Within B2GP-PLYP-D3(BJ)//ωB97X-D3(BJ), the gas-phase dissociative ionization e⁻ + MoCl5(thf) → MoCl5 + THF⁺ + 2 e⁻ (thf: tetrahydrofuran) (remark: not checked against measurements) is found to have a 0 K thermochemical threshold energy of 10.30 eV.
Within ωB97M-V//ωB97X-D3(BJ), the gas-phase ion-pair formation e⁻ + NEtMe2 → NMe2⁺ (rearranged) + C2H5⁻ + e⁻ (parent molecule: ethyldimethylamine) (remark: not checked against measurements) is found to have a 0 K thermochemical threshold energy of 9.25 eV.
the gas-phase DEA channel WF5(NiPr2) + e⁻ → WF5⁻ + NiPr2 was studied in ωB97M-V//ωB97X-D3(BJ) (remark: not checked against measurements), where its 0 K thermochemical threshold energy equals 0.56 eV.
Within B2GP-PLYP-D3(BJ)//ωB97X-D3(BJ), the gas-phase dissociative electron attachment e⁻ + TeMe(NEt2) → Te(NEt2)⁻ + CH3 (remark: not checked against measurements) is found to have a 0 K thermochemical threshold energy of 0.38 eV.
Within CCSD(T)//ωB97X-D3(BJ), the gas-phase ion-pair formation e⁻ + Sn(allyl)Cl3 → Sn(allyl)Cl2⁺ (rearranged) + Cl⁻ + e⁻ (remark: not checked against measurements) is found to have a 0 K thermochemical threshold energy of 7.34 eV.
the gas-phase dissociative electron attachment e⁻ + MnCp(C2H4)(CO)2 → Mn(C2H4)(CO)2 + Cp⁻ was studied in r²SCAN-D4//ωB97X-D3(BJ) (remark: not checked against measurements; the double hybrid and the other functionals disagree), where its 0 K thermochemical threshold energy equals 2.06 eV.
the gas-phase dissociative electron attachment e⁻ + ZnMe(iBu) → ZnMe + iBu⁻ was studied in CCSD(T)//ωB97X-D3(BJ) (remark: not checked against measurements), where its 0 K thermochemical threshold energy equals 3.05 eV.
Within ωB97M-V//ωB97X-D3(BJ), the gas-phase dissociative ionization e⁻ + Pd(OH)(dmap) → Pd(dmap) + OH⁺ + 2 e⁻ (dmap: 1-dimethylamino-2-propoxo) (remark: not checked against measurements) is found to have a 0 K thermochemical threshold energy of 15.82 eV.
the gas-phase ion-pair formation e⁻ + CuF(hfac) → CuF⁺ + hfac⁻ + e⁻ (hfac: hexafluoroacetylacetonato) was studied in ωB97M-V//ωB97X-D3(BJ) (remark: not checked against measurements), where its 0 K thermochemical threshold energy equals 9.55 eV.
the gas-phase ion-pair formation e⁻ + Hf(SiCl3)(NMe2)3 → Hf(NMe2)3⁺ + SiCl3⁻ + e⁻ was studied in ωB97M-V//ωB97X-D3(BJ) (remark: not checked against measurements), where its 0 K thermochemical threshold energy equals 5.87 eV.
Within B2GP-PLYP-D3(BJ)//ωB97X-D3(BJ), the gas-phase dissociative ionization e⁻ + WCl5(NiPr2) → WCl5 + NiPr2⁺ (rearranged) + 2 e⁻ (remark: not checked against measurements) is found to have a 0 K thermochemical threshold energy of 6.95 eV.
the gas-phase dissociative electron attachment e⁻ + SbH(NEtMe)2 → SbH(NEtMe) + NEtMe⁻ was studied in CCSD(T)//ωB97X-D3(BJ) (remark: not checked against measurements), where its 0 K thermochemical threshold energy equals 1.61 eV.